Computed values

compound, symmetry, system, method, remark, result
Au₃Ca₃PSb₂, "P-6, no. 174", -, rev-vdW-DF2, -, density of states within about 0.4 eV of the Fermi energy 0.153 states/eV per atom
CuZnO2, P3m1, -, GGA-PBE, doubtful, density of states within about 0.4 eV of the Fermi energy 0.707 states/eV per atom
Ti₂SiGe, "P2/m, no. 10", "Si_Ge⁰, 24-atom host supercell", GGA-PBE, -, density of states within about 0.4 eV of the Fermi energy 0.661 states/eV per atom
CrMo₂WN₄, "P-3m1, no. 164", -, GGA-PBE, -, density of states within about 0.4 eV of the Fermi energy 0.518 states/eV per atom
SnHf₂Te₆, "P-3m1, no. 164", "In_Sn, 1 out of 4", PBE+D3(BJ), -, density of states within about 0.4 eV of the Fermi energy 0.357 states/eV per atom
Ga3PAsSb, P3m1, "neutral Ga vacancy (next to 3 P and 1 Sb), 24-atom cell", revPBE, -, density of states within about 0.4 eV of the Fermi energy 0.131 states/eV per atom
Ba2LiOsO6, Fm-3m, -, revPBE, doubtful, density of states within about 0.4 eV of the Fermi energy 0.386 states/eV per atom
NbTaN₂, "Pmm2, no. 25", "C_N (next to 4 Nb and 2 Ta), 12.5% C doping", GGA-PBE, doubtful, density of states within about 0.4 eV of the Fermi energy 0.238 states/eV per atom
Hg₂STe, "R3m, no. 160", "Se_Te, 1 out of 7", GGA-PBE, doubtful, density of states within about 0.4 eV of the Fermi energy 0.082 states/eV per atom
rock-salt ZrN, Fm-3m, "neutral Zr vacancy, 32-atom cell", GGA-PBEsol, -, density of states within about 0.4 eV of the Fermi energy 0.317 states/eV per atom
Al₅Ta₃, "P4/mmm, no. 123", "V_Ta⁰ (site 1 of 3), 32-atom host supercell", GGA-PBE, -, density of states within about 0.4 eV of the Fermi energy 0.527 states/eV per atom
δ′-niobium(III) nitride, "P6₃/mmc, no. 194", "Nᵢ⁰, 36-atom host supercell", r²SCAN, -, density of states within about 0.4 eV of the Fermi energy 0.177 states/eV per atom
dimanganese phosphide, "P-62m, no. 189", "As_P (site 2 of 2), 16.7% As doping", LDA, -, density of states within about 0.4 eV of the Fermi energy 1.030 states/eV per atom; spin polarisation near the Fermi level 18.86 %; net magnetic moment of the simulation cell (spin only) 19.89 μ_B; largest on-site spin moment 2.593 μ_B
Al₄Ni₃Co, "Im-3m, no. 229", -, r²SCAN, -, density of states within about 0.4 eV of the Fermi energy 0.359 states/eV per atom; spin polarisation near the Fermi level -8.91 %; largest on-site spin moment 1.212 μ_B
Mo₅WTaP₇, "P3m1, no. 156", "V_Mo⁰ (site 4 of 5), 42-atom host supercell", GGA-PBEsol, -, density of states within about 0.4 eV of the Fermi energy 0.413 states/eV per atom
AlCd₂AgTe₄, "Pmm2, no. 25", "V_Te⁰ (next to 2 Al and 2 Cd), 32-atom host supercell", GGA-PBEsol, "doubtful: the average over energy may be far from the value at the Fermi level itself, and can even change the other way", density of states within about 0.4 eV of the Fermi energy 0.063 states/eV per atom